r2SCAN predicts that polar orthorhombic (Pca21) Hf0.5Zr0.5O2 with Ca on 6.25% of the cation sites and Ta on 12.5% of the cation sites (stress-free, one quasi-random Hf13Zr13Ta4Ca2O64 cell, single domain, axis 1 the long one and 3 along the polarization as counted from fluorite) (remark: not checked against measurements) has a piezoelectric strain constant d33 of -2.3 pm/V, a piezoelectric strain constant d31 of -5.2 pm/V, a piezoelectric strain constant d32 of -2.1 pm/V, a piezoelectric strain constant d15 of -3.2 pm/V, a piezoelectric strain constant d24 of 9.2 pm/V and a d33,f piezo coefficient of a clamped thin film (c-axis direction) of -4.33 pm/V.
HSE06 predicts that Al,H-codoped polar orthorhombic ZrO2 (Pca2₁) with Al on 6.25% of cation sites and H on 3.12% of anion sites (at zero stress, single quasirandom Zr30Al2O62H2 supercell without domain walls, tensor axes: 1 long axis, 3 along P (P = 0 in fluorite)) (remark: not checked against measurements) has a piezoelectric strain constant d33 of -2.7 pm/V, a piezoelectric strain constant d31 of -4.1 pm/V, a piezoelectric strain constant d32 of -2.1 pm/V, a piezoelectric strain constant d15 of -4.7 pm/V, a piezoelectric strain constant d24 of 7.8 pm/V and a d33,f piezo coefficient of a clamped thin film (c-axis direction) of -4.52 pm/V.
r2SCAN predicts that hexagonal wurtzite Zn0.67Mg0.33O having Na on 8.33% of its cation sites and compensating vacancies on 4.17% of its O sites (σ = 0, monodomain, single SQS configuration, Zn28Mg16Na4O46) (remark: the same calculation in r2SCAN+rVV10 missed its lab check) has a piezoelectric strain constant d33 of 17.0 pm/V, a piezoelectric strain constant d31 of -7.1 pm/V, a piezoelectric strain constant d15 of -12.3 pm/V and a d33,f piezo coefficient of a clamped thin film (c-axis direction) of 9.22 pm/V.
HSE06 predicts that Sr,Nb-codoped polar orthorhombic Hf0.5Zr0.5O2 (Pca2₁) with 6.25% Sr and 12.5% Nb on the cation sites (at zero stress, single quasirandom Hf13Zr13Nb4Sr2O64 supercell without domain walls, tensor axes: 1 long axis, 3 along P (P = 0 in fluorite)) (remark: not checked against measurements) has a piezoelectric strain constant d33 of -0.7 pm/V, a piezoelectric strain constant d31 of -10.5 pm/V, a piezoelectric strain constant d32 of -3.4 pm/V, a piezoelectric strain constant d15 of -5.7 pm/V, a piezoelectric strain constant d24 of 10.9 pm/V and a d33,f piezo coefficient of a clamped thin film (c-axis direction) of -3.75 pm/V.
r2SCAN predicts that La,F-codoped polar orthorhombic Hf0.5Zr0.5O2 (Pca2₁) with La on 12.5% of cation sites and F on 6.25% of anion sites (at zero stress, single quasirandom Hf14Zr14La4O60F4 supercell without domain walls, tensor axes: 1 long axis, 3 along P (P = 0 in fluorite)) (remark: not checked against measurements) has a piezoelectric strain constant d33 of -1.7 pm/V, a piezoelectric strain constant d31 of -5.8 pm/V, a piezoelectric strain constant d32 of -0.9 pm/V, a piezoelectric strain constant d15 of -4.1 pm/V, a piezoelectric strain constant d24 of 7.9 pm/V and a d33,f piezo coefficient of a clamped thin film (c-axis direction) of -3.65 pm/V.
r2SCAN predicts that Mg,Ta-codoped polar orthorhombic Hf0.5Zr0.5O2 (Pca2₁) with 3.12% Mg and 6.25% Ta on the cation sites (at zero stress, single quasirandom Zr15Hf14Ta2MgO64 supercell without domain walls, tensor axes: 1 long axis, 3 along P (P = 0 in fluorite)) (remark: not checked against measurements) has a piezoelectric strain constant d33 of -1.7 pm/V, a piezoelectric strain constant d31 of -4.7 pm/V, a piezoelectric strain constant d32 of -2.2 pm/V, a piezoelectric strain constant d15 of -3.9 pm/V, a piezoelectric strain constant d24 of 7.8 pm/V and a d33,f piezo coefficient of a clamped thin film (c-axis direction) of -3.62 pm/V.
r²SCAN+rVV10 predicts that polar orthorhombic (Pca21) Hf0.25Zr0.75O2 with Si on 6.25% of the cation sites (stress-free, one quasi-random Zr23Hf7Si2O64 cell, single domain, axis 1 the long one and 3 along the polarization as counted from fluorite) (remark: not checked against measurements; a more distorted form of the stress-free polar phase is lower; uncertain, as one strain is very soft) has a piezoelectric strain constant d33 of -3.6 pm/V, a piezoelectric strain constant d31 of -5.2 pm/V, a piezoelectric strain constant d32 of -1.7 pm/V, a piezoelectric strain constant d15 of -9.4 pm/V and a piezoelectric strain constant d24 of 12.1 pm/V.
HSE06 gives Sr,Nb-codoped polar orthorhombic HfO2 (Pca2₁) with 3.12% Sr and 6.25% Nb on the cation sites (at zero stress, single quasirandom Hf29Nb2SrO64 supercell without domain walls, tensor axes: 1 long axis, 3 along P (P = 0 in fluorite)) (remark: not checked against measurements) a piezoelectric strain constant d33 of -1.5 pm/V, a piezoelectric strain constant d31 of -5.4 pm/V, a piezoelectric strain constant d32 of -1.5 pm/V, a piezoelectric strain constant d15 of -3.6 pm/V, a piezoelectric strain constant d24 of 6.7 pm/V and a d33,f piezo coefficient of a clamped thin film (c-axis direction) of -3.37 pm/V.
LDA gives magnesium-doped wurtzite ZnS (25% of cation sites) (σ = 0, monodomain, single SQS configuration, Zn36Mg12S48) (remark: not checked against measurements) a piezoelectric strain constant d33 of 4.2 pm/V, a piezoelectric strain constant d31 of -2.3 pm/V, a piezoelectric strain constant d15 of -5.9 pm/V and a d33,f piezo coefficient of a clamped thin film (c-axis direction) of 2.47 pm/V.
PBEsol predicts that polar orthorhombic (Pca21) Hf0.75Zr0.25O2 with Gd on 6.25% of the cation sites and compensating vacancies on 1.56% of the O sites (stress-free, one quasi-random Hf23Zr7Gd2O63 cell, single domain, axis 1 the long one and 3 along the polarization as counted from fluorite) (remark: not checked against measurements) has a piezoelectric strain constant d33 of -2.3 pm/V, a piezoelectric strain constant d31 of -1.9 pm/V, a piezoelectric strain constant d32 of -2.4 pm/V, a piezoelectric strain constant d15 of -2.4 pm/V, a piezoelectric strain constant d24 of 8.2 pm/V and a d33,f piezo coefficient of a clamped thin film (c-axis direction) of -3.72 pm/V.
r²SCAN+rVV10 predicts that wz-GaN:Be,Ge with 25% Be and 25% Ge as percentages of all cation sites (σ = 0, monodomain, single SQS configuration, Ga24Be12Ge12N48) (remark: this method missed its lab check) has a piezoelectric strain constant d33 of 1.6 pm/V, a piezoelectric strain constant d31 of -0.8 pm/V, a piezoelectric strain constant d15 of -1.7 pm/V and a d33,f piezo coefficient of a clamped thin film (c-axis direction) of 1.27 pm/V.
PBEsol gives polar orthorhombic (Pca21) HfO2 with Sr on 3.12% of the cation sites and Ta on 6.25% of the cation sites (stress-free, one quasi-random Hf29Ta2SrO64 cell, single domain, axis 1 the long one and 3 along the polarization as counted from fluorite) (remark: not checked against measurements) a piezoelectric strain constant d33 of -2.0 pm/V, a piezoelectric strain constant d31 of -3.1 pm/V, a piezoelectric strain constant d32 of -1.8 pm/V, a piezoelectric strain constant d15 of -2.3 pm/V, a piezoelectric strain constant d24 of 8.3 pm/V and a d33,f piezo coefficient of a clamped thin film (c-axis direction) of -3.59 pm/V.
PBEsol predicts that Sc,Cl-codoped polar orthorhombic Hf0.5Zr0.5O2 (Pca2₁) with Sc on 6.25% of cation sites and Cl on 3.12% of anion sites (at zero stress, single quasirandom Hf15Zr15Sc2O62Cl2 supercell without domain walls, tensor axes: 1 long axis, 3 along P (P = 0 in fluorite)) (remark: not checked against measurements) has a piezoelectric strain constant d33 of -3.0 pm/V, a piezoelectric strain constant d31 of -2.8 pm/V, a piezoelectric strain constant d32 of -2.6 pm/V, a piezoelectric strain constant d15 of -3.6 pm/V, a piezoelectric strain constant d24 of 8.1 pm/V and a d33,f piezo coefficient of a clamped thin film (c-axis direction) of -4.68 pm/V.
HSE06 predicts that wz-GaN:Be,Hf with 4.17% Be and 4.17% Hf as percentages of all cation sites (σ = 0, monodomain, single SQS configuration, Ga44Be2Hf2N48) (remark: the same calculation in r2SCAN+rVV10 missed its lab check) has a piezoelectric strain constant d33 of 3.0 pm/V, a piezoelectric strain constant d31 of -1.5 pm/V, a piezoelectric strain constant d15 of -2.8 pm/V and a d33,f piezo coefficient of a clamped thin film (c-axis direction) of 2.19 pm/V.
LDA gives cadmium-doped wurtzite ZnS (8.33% of cation sites) (σ = 0, monodomain, single SQS configuration, Zn44Cd4S48) (remark: not checked against measurements) a piezoelectric strain constant d33 of 2.4 pm/V, a piezoelectric strain constant d31 of -1.5 pm/V, a piezoelectric strain constant d15 of -4.1 pm/V and a d33,f piezo coefficient of a clamped thin film (c-axis direction) of 1.41 pm/V.
HSE06 gives Y,F-codoped polar orthorhombic Hf0.5Zr0.5O2 (Pca2₁) with Y on 12.5% of cation sites and F on 6.25% of anion sites (at zero stress, single quasirandom Hf14Zr14Y4O60F4 supercell without domain walls, tensor axes: 1 long axis, 3 along P (P = 0 in fluorite)) (remark: not checked against measurements) a piezoelectric strain constant d33 of -1.5 pm/V, a piezoelectric strain constant d31 of -4.1 pm/V, a piezoelectric strain constant d32 of -1.6 pm/V, a piezoelectric strain constant d15 of -3.8 pm/V, a piezoelectric strain constant d24 of 6.1 pm/V and a d33,f piezo coefficient of a clamped thin film (c-axis direction) of -3.10 pm/V.